Calculations on the point defect O(N) (site 2 of 6) in ScAlN₂ (No. 156) (1 of 18 replaced) with rSCAN yield a net spin moment of the cell of 0.937 μB and a largest spin moment on one atom of 0.080 μB.

With r2SCAN+D3(BJ), we obtain for the point defect V(Li)⁰ in NaLi₃H₄ (No. 221) (32-atom simulation cell) (remark: doubtful: the moment doesn't fit the electron count, so bands are partly filled on this k-mesh) a net spin moment of the cell of 0.875 μB and a largest spin moment on one atom of 0.065 μB.

With PBE, we obtain for the point defect V(N)⁰ in willemite-II silicon nitride (No. 220) (28-atom simulation cell) a net spin moment of the cell of 1 μB and a largest spin moment on one atom of 0.195 μB.

Calculations on the point defect Ge(N) (next to 3 Si and 1 Zn) in zinc silicon nitride (No. 156) (1 of 18 replaced) with r2SCAN+D3(BJ) (remark: doubtful) yield a net spin moment of the cell of 0.340 μB and a largest spin moment on one atom of 0.027 μB.

Calculations on P substituting for O (1-fold site) in CSiO4 (I41md) (1 in 16) with r2SCAN yield a net spin moment of the cell of 1 μB and a largest spin moment on one atom of 0.274 μB.

With PBE, we obtain for the point defect Fe(Co) in FeSi-type cobalt monogermanide (1 of 16 replaced) (remark: doubtful: the moment doesn't fit the electron count, so bands are partly filled on this k-mesh) a net spin moment of the cell of 1.961 μB and a largest spin moment on one atom of 1.127 μB.

With LDA, we obtain for the point defect Ni(Al) in GaAlP₂ (No. 160) (1 of 7 replaced) (remark: doubtful: the moment doesn't fit the electron count, so bands are partly filled on this k-mesh) a net spin moment of the cell of 2.777 μB and a largest spin moment on one atom of 1.094 μB.

Calculations on C substituting for N (next to 1 In and 5 Sc) in Sc3InN4 (P4/mmm) (1 in 16) with r2SCAN+rVV10 (remark: doubtful: the moment doesn't fit the electron count, so bands are partly filled on this k-mesh) yield a net spin moment of the cell of 0.738 μB and a largest spin moment on one atom of 0.236 μB.

With r2SCAN, we obtain for the point defect Cuᵢ⁰ in H₆AlO₄Cl (No. 15) (48-atom simulation cell) a net spin moment of the cell of 1 μB and a largest spin moment on one atom of 0.193 μB.

Calculations on the point defect Co(Cr) in AgCrZrSe₄ (No. 10) (1 of 4 replaced) with r2SCAN yield a net spin moment of the cell of 9 μB and a largest spin moment on one atom of 2.910 μB.

Calculations on the point defect Y(Hf) in HZO (No. 50) (1 of 4 replaced) with PBEsol yield a net spin moment of the cell of 0.977 μB and a largest spin moment on one atom of 0.064 μB.

Calculations on the point defect V(Li)⁰ in Li₂CdMn₃O₈ (No. 166) (28-atom simulation cell) with PBE yield a net spin moment of the cell of 17 μB and a largest spin moment on one atom of 2.460 μB.

With PBE+U+D3, we obtain for the point defect Cu(Zn) in Mg₂ZnO₃ (No. 15) (1 of 6 replaced) a net spin moment of the cell of 1 μB and a largest spin moment on one atom of 0.678 μB.

With PBE, we obtain for the point defect V(N)⁰ (4-fold site) in CdSiN₂ (No. 160) (28-atom simulation cell) a net spin moment of the cell of 0.998 μB and a largest spin moment on one atom of 0.087 μB.

Calculations on the point defect V(Mo)⁰ (next to 3 Se and 3 Te) in Mo₂Se₃Te (No. 156) (24-atom simulation cell) with r2SCAN+D3(BJ) (remark: doubtful: the moment doesn't fit the electron count, so bands are partly filled on this k-mesh) yield a net spin moment of the cell of 0.750 μB and a largest spin moment on one atom of 0.083 μB.

Calculations on the point defect Ga(Zn) (site 2 of 5) in Cd₂Zn₅STe₆ (No. 160) (Ga doping level: 6.67%) with PBE (remark: doubtful: the moment doesn't fit the electron count, so bands are partly filled on this k-mesh) yield a net spin moment of the cell of 0.847 μB and a largest spin moment on one atom of 0.183 μB.

Calculations on the point defect Sb(Ge) in a sheet of GeTiO₃ (Sb doping level: 25%) with LDA yield a net spin moment of the cell of 1 μB and a largest spin moment on one atom of 0.335 μB.

With PBE, we obtain for the point defect S(As) in InAlPAs (No. 25) (S doping level: 12.5%) (remark: doubtful: the moment doesn't fit the electron count, so bands are partly filled on this k-mesh) a net spin moment of the cell of 0.774 μB and a largest spin moment on one atom of 0.046 μB.

Calculations on As substituting for Se in MoSSe (P-6m2) (1 in 8) with LDA (remark: doubtful) yield a net spin moment of the cell of 0.000 μB and a largest spin moment on one atom of 0.000 μB.

With PBE+D4, we obtain for the point defect Ga(Si) in α-quartz silica (1 of 9 replaced) a net spin moment of the cell of 1 μB and a largest spin moment on one atom of 0.198 μB.

With HSE06, we obtain for the point defect Al(Sn) in ZrSnS₄ (No. 156) (1 of 4 replaced) (remark: doubtful) a net spin moment of the cell of 0.500 μB and a largest spin moment on one atom of 0.071 μB.

Calculations on the point defect V(P)⁰ in InAlPSb (No. 160) (28-atom simulation cell) with r2SCAN (remark: doubtful) yield a net spin moment of the cell of 0.250 μB and a largest spin moment on one atom of 0.023 μB.

With PBE, we obtain for the point defect Oᵢ⁰ in nickel oxide (No. 166) (28-atom simulation cell) (remark: doubtful) a net spin moment of the cell of 0.001 μB.

With PBE+D3, we obtain for the point defect V(P)⁰ in SnPN₃ (No. 38) (30-atom simulation cell) a net spin moment of the cell of 2.971 μB and a largest spin moment on one atom of 0.804 μB.

Calculations on a neutral Ca vacancy (6-fold site) in Ca3BN3 (P4/mmm) (28-atom cell) with PBEsol (remark: doubtful: the moment doesn't fit the electron count, so bands are partly filled on this k-mesh) yield a net spin moment of the cell of 0.667 μB and a largest spin moment on one atom of 0.070 μB.

Calculations on a neutral C vacancy in YRh3C (Pm-3m) (40-atom cell) with PBE0 (remark: doubtful) yield a net spin moment of the cell of 0.250 μB and a largest spin moment on one atom of 0.007 μB.

Calculations on In substituting for Mo in WMoSSe3 (P3m1) (1 in 4) with PBE+D3(BJ) (remark: doubtful) yield a net spin moment of the cell of 0.450 μB and a largest spin moment on one atom of 0.094 μB.

With rev-vdW-DF2, we obtain for the point defect V(S)⁰ in ZrSSe (No. 156) (27-atom simulation cell) (remark: doubtful) a net spin moment of the cell of 0.257 μB and a largest spin moment on one atom of 0.025 μB.

With LDA, we obtain for the point defect Mg(Al) in Bi₂FeAlO₆ (No. 146) (1 of 4 replaced) a net spin moment of the cell of 19 μB and a largest spin moment on one atom of 3.898 μB.

Calculations on the point defect V(Na)⁰ in sodium selenate (No. 70) (28-atom simulation cell) with PBEsol yield a net spin moment of the cell of 0.999 μB and a largest spin moment on one atom of 0.083 μB.

With r2SCAN+D3(BJ)-ATM, we obtain for a neutral Ta vacancy (site 1 of 2) in LaYTa2O8 (C2) (24-atom cell) a net spin moment of the cell of 1 μB and a largest spin moment on one atom of 0.299 μB.

Calculations on a neutral Li interstitial in YPaO4 (I41/amd) (24-atom cell) with PBEsol (remark: doubtful: the moment doesn't fit the electron count, so bands are partly filled on this k-mesh) yield a net spin moment of the cell of 0.642 μB and a largest spin moment on one atom of 0.128 μB.